DFT results

According to PBEsol+DMFT, H substituting for N in Ti2AlN [P63/mmc] (1 in 8) has a largest lasting moment of a d shell in the paramagnet of 0.136 μB and a largest instantaneous moment of a d shell of 1.599 μB.

According to GGA-PBEsol, the V_{Zn}^{×} defect (next to 6 Hf, 1 In and 4 Zn) in Hf2Zn3In [Fmmm, #69] (36-atom simulation cell) has a density of states within about 0.4 eV of the Fermi level of 0.522 states/eV per atom.

According to r²SCAN+rVV10, SrCaMnSe3 [Cmcm, #63] (remark: not the ground state) has a computed widest gap near the Fermi level of 1.441 eV and a computed gap between filled and empty levels of 1.441 eV.

According to GGA-PBEsol, a (10-10)-oriented surface of CaZnIn [P-62m, #189] (thickness t = 6.3 Å) has a work function of 2.90 eV.